Simulation summary

Within LDA, the (11-20) facet of LaTlSeTe in R3m, No. 160 (6.7 Å film) is found to have a theoretical band gap of 1.01 eV. The (100) facet of YTiNbIr2 in I-4m2, No. 119 (8.6 Å film) was studied in r2SCAN+SOC, where its theoretical band gap equals 0.00 eV. The (11-20) facet of La6Ag2Zn in P-3m1, No. 164 (10.9 Å film) was studied in SG4, where its theoretical band gap equals 0.00 eV. Within HISS, Y8RuCu2 in C2/m, No. 12 is found to have a theoretical band gap of 0.00 eV.